compound, case, functional, remark, pressure coefficient of the transition level's height above the valence band (+1/0) [meV/GPa], pressure coefficient of the transition level's depth below the conduction band (+1/0) [meV/GPa]
rhombohedral perovskite lanthanum aluminate, "complex of an interstitial H atom and Sr incorporated on the La sublattice, charge-state-specific ground-state geometry", HSEsol, "rough, as the host's stress is far from linear; depends on the cell's size; not checked against measurements", -7, -4